Computed values

compound  case  functional  remark  log10 of the Eyring rate per bond in s⁻¹ (80 °C, 1 mol/L of etchant)
aqueous cleavage of the Hf-O bond of Hf(OH)3-OAl(OH)2(H2O) (a cluster model of doped or mixed HfO2) by F⁻  microsolvated by 3 extra waters, 1 mol/L etchant, metal binds the entering ligand first  LC-ωPBE-D3(BJ)/SMD//B3LYP-D4  this method missed its lab check; the change with temperature is unreliable; the metal has fewer neighbors than in many solids, so may react far more easily than its film; the metal may hold too few waters; ωB97M-V's barriers on metals are below measured ones; forms with a further bridge, which can be much lower, were left out  4.3